{"formula": "Be₆S₅O", "sg": "P31m", "case": "+0.8% biaxial strain parallel to (0001)", "xc": "LDA", "calculated band gap [eV]": 3.67}
{"formula": "Zr4AuGe", "sg": "I422", "xc": "HSE", "density of states within about 0.2 eV of the Fermi level [states/eV per atom]": 0.957, "shear modulus (Hill average) [GPa]": 29.75, "Young's modulus (Hill average) [GPa]": 82.71, "elastic constant C11 [GPa]": 151.6, "elastic constant C12 [GPa]": 122.7, "elastic constant C13 [GPa]": 106.0}